Simulation summary

crystal & symmetry & method & remark & net moment [μB/atom] \\
\hline
orthorhombic ZrCuAl & Imma, no. 74 & r2SCAN & - & 0.35 \\
tetragonal ErBi$_2$O$_4$I & P4/mmm, no. 123 & r2SCAN+rVV10 & 4f moments left out & 0.00 \\
LiNiRuO4 & P2/c & r2SCAN+U & the magnetic order is undecided & 0.00 \\
monoclinic ordered Bi$_2$Te$_{1.25}$S$_{1.75}$ & Pm, no. 6 & PBE & - & 0.00 \\
ScCoH6 & F-43m & PBEsol & - & 0.00 \\
FeVWO7 & R3 & r2SCAN+U & - & 0.00 \\
trigonal KAg$_4$F$_3$ & P$\bar{3}$m1, no. 164 & r2SCAN & - & 0.00 \\
orthorhombic Li$_4$ScMgBi$_3$ & C222$_1$, no. 20 & r2SCAN+rVV10 & - & 0.00 \\
trigonal CuInS$_2$ & P3m1, no. 156 & r2SCAN+rVV10 & - & 0.00 \\
monoclinic Fr$_2$CsBr$_5$ & C2/m, no. 12 & r2SCAN+rVV10 & - & 0.00 \\
rhombohedral LaSc(BO$_3$)$_2$ & R$\bar{3}$c, no. 167 & r2SCAN & - & 0.00 \\
defect chalcopyrite ZnGa$_2$Te$_4$ & - & r2SCAN & - & 0.00 \\